Q: What does PET-OMat-S (machine-learned potential) give for the point defect V<sub>In</sub><sup>0</sup> (next to 2 N and 2 P) in In<sub>3</sub>AlNP<sub>3</sub> (Amm2) (32-atom supercell, referenced to the pure elements)?
A: The E<sub>form</sub> is 4.26 eV.